Calculated properties

compound	symmetry	case	functional	remark	result
TaTe4	P4/mcc	+2.25% shear strain between [110] and [001]	optB88-vdW	-	energy relative to the unstrained structure 0.554 meV/atom; shear stress τ 0.268 GPa
Fe2PtPd	P4/mmm, No. 123	ε_biax = +2.4% in the (001) plane, all other strains zero	EAM (force field)	-	energy relative to the unstrained structure 18.81 meV/atom; average of the two in-plane principal stresses (tension taken as positive) 9.082 GPa
hexagonal gallium(III) sulfide	P6_1, No. 169	biaxial ε∥ = +2%, (0001) plane	r2SCAN meta-GGA	-	energy relative to the unstrained structure 3.698 meV/atom; average of the two in-plane principal stresses (tension taken as positive) 1.265 GPa
CsK2TlCl4	P2/m	+2.4% biaxial strain in the (001) plane, other dimensions held	DFT (PBEsol)	-	energy relative to the unstrained structure 4.378 meV/atom; average of the two in-plane principal stresses (tension taken as positive) 0.834 GPa
MoCo2	Immm, No. 71	biaxial ε∥ = +1%, (001) plane	PET-OMat-S (machine-learned potential)	-	energy relative to the unstrained structure 3.218 meV/atom; average of the two in-plane principal stresses (tension taken as positive) 4.120 GPa
pyrochlore Lu2V2O7	-	uniaxial [110] strain of +1.2%	MACE-MPA-0 (machine-learned potential)	-	energy relative to the unstrained structure 1.072 meV/atom; σ_uniaxial (tensile > 0) 2.543 GPa
Be5STe4	R3m, No. 160	biaxial ε∥ = +2%, (10-10) plane	DFT (PBEsol)	-	energy relative to the unstrained structure 6.952 meV/atom; average of the two in-plane principal stresses (tension taken as positive) 2.652 GPa
ZrS3	P21/m	-3% uniaxial strain along [010]	GFN1-xTB (tight binding)	doubtful: it relaxed to a cell whose proportions differ from the given one's by over 8%	energy relative to the unstrained structure 4.901 meV/atom; σ_uniaxial (tensile > 0) -2.772 GPa
Li2GeSe3	Imm2, No. 44	biaxial ε∥ = +1%, (001) plane	PET-MAD-S 1.6+D3(BJ) (machine-learned potential)	-	energy relative to the unstrained structure 0.639 meV/atom; average of the two in-plane principal stresses (tension taken as positive) 0.429 GPa
CaFe2Si2	I4/mmm	-1% uniaxial strain along [100]	HSE06 hybrid DFT	doubtful	energy relative to the unstrained structure 0.559 meV/atom; σ_uniaxial (tensile > 0) -1.057 GPa
SrGa4O7	C2/c	+1.5% uniaxial strain along [010]	r²SCAN+D3(BJ)-ATM	-	energy relative to the unstrained structure 1.213 meV/atom; σ_uniaxial (tensile > 0) 1.854 GPa
Sr2PtH4	I4/mmm, No. 139	biaxial ε∥ = +1%, (001) plane	r²SCAN+D3(BJ)	-	energy relative to the unstrained structure 0.888 meV/atom; average of the two in-plane principal stresses (tension taken as positive) 0.978 GPa
orthorhombic zinc silicon nitride	Pna2_1, No. 33	+1.8% shear, axes [001] and [100]	PET-OMAD-S (machine-learned potential)	-	energy relative to the unstrained structure 0.895 meV/atom; shear stress τ 1.562 GPa
Ruddlesden-Popper strontium orthotitanate	I4/mmm, No. 139	+2.25% shear, axes [001] and [110]	rigid-ion Morse (force field)	-	energy relative to the unstrained structure 1.063 meV/atom; shear stress τ 1.100 GPa
Sr2SSe	P4/mmm, No. 123	biaxial ε∥ = -2.25%, (110) plane	optB86b-vdW	-	energy relative to the unstrained structure 12.93 meV/atom; average of the two in-plane principal stresses (tension taken as positive) -3.314 GPa
Mg2Al2S2Se3	P-3m1, No. 164	uniaxial [1-100] strain of -3%	r²SCAN+D3(BJ)	-	energy relative to the unstrained structure 5.994 meV/atom; σ_uniaxial (tensile > 0) -2.915 GPa
Ba2ZrPbO6	Fm-3m, No. 225	uniaxial [111] strain of +1%	WC	-	energy relative to the unstrained structure 0.860 meV/atom; σ_uniaxial (tensile > 0) 1.861 GPa
c-boron nitride	-	uniaxial [111] strain of -0.5%	DFT-LDA	-	energy relative to the unstrained structure 0.591 meV/atom; σ_uniaxial (tensile > 0) -5.214 GPa
NaLiSrSiO4	I-4, No. 82	biaxial ε∥ = -1%, (001) plane	r2SCAN meta-GGA	-	energy relative to the unstrained structure 1.153 meV/atom; average of the two in-plane principal stresses (tension taken as positive) -1.550 GPa
strontium metatantalate	C2/m, No. 12	+1.2% shear, axes [100] and [010]	Hartree-Fock	-	energy relative to the unstrained structure 0.383 meV/atom; shear stress τ 0.677 GPa
Zn2GaPN4	I-4, No. 82	biaxial ε∥ = +2%, (001) plane	r2SCAN meta-GGA	-	energy relative to the unstrained structure 6.500 meV/atom; average of the two in-plane principal stresses (tension taken as positive) 4.806 GPa
AlBNP	Pmc2_1, No. 26	ε_biax = +3% in the (001) plane, all other strains zero	PET-OMat-S (machine-learned potential)	-	energy relative to the unstrained structure 22.48 meV/atom; average of the two in-plane principal stresses (tension taken as positive) 9.460 GPa
Ba2SrO3	Immm, No. 71	uniaxial [010] strain of +3%	r2SCAN meta-GGA	-	energy relative to the unstrained structure 5.772 meV/atom; σ_uniaxial (tensile > 0) 2.950 GPa
Ga3AlBP5	R3m, No. 160	uniaxial [11-20] strain of -1.5%	r2SCAN meta-GGA	-	energy relative to the unstrained structure 1.985 meV/atom; σ_uniaxial (tensile > 0) -2.300 GPa
rock-salt lead selenide	-	uniaxial [111] strain of -1.2%	N12	-	energy relative to the unstrained structure 0.658 meV/atom; σ_uniaxial (tensile > 0) -0.558 GPa
Pb4SnS3Se2	Imm2, No. 44	biaxial ε∥ = -2%, (100) plane	DFT-LDA	-	energy relative to the unstrained structure 7.942 meV/atom; average of the two in-plane principal stresses (tension taken as positive) -2.505 GPa
Mn2CoAl	F-43m	+1.5% shear strain between [110] and [001]	r²SCAN+rVV10	-	energy relative to the unstrained structure 1.099 meV/atom; shear stress τ 1.848 GPa
La7In	Fm-3m	+4.5% uniaxial strain along [110]	PET-MAD-S 1.6 (machine-learned potential)	doubtful: this method may have relaxed the cell to another structure than the given one	energy relative to the unstrained structure -4.419 meV/atom; σ_uniaxial (tensile > 0) 0.100 GPa
SiGe	P-3m1, No. 164	biaxial ε∥ = +0.75%, (0001) plane	r2SCAN meta-GGA	-	energy relative to the unstrained structure 1.478 meV/atom; average of the two in-plane principal stresses (tension taken as positive) 1.591 GPa
InAu2Sb	R-3m	+2.4% uniaxial strain along [1-100]	mBEEF	doubtful	energy relative to the unstrained structure 1.483 meV/atom
KGaSnS4	I-4, No. 82	biaxial ε∥ = +0.75%, (001) plane	DFT-LDA	-	energy relative to the unstrained structure 0.397 meV/atom; average of the two in-plane principal stresses (tension taken as positive) 0.328 GPa
SrMg2As2	P-3m1, No. 164	uniaxial [0001] strain of +3%	DFT (PBEsol)	-	energy relative to the unstrained structure 5.326 meV/atom; σ_uniaxial (tensile > 0) 2.339 GPa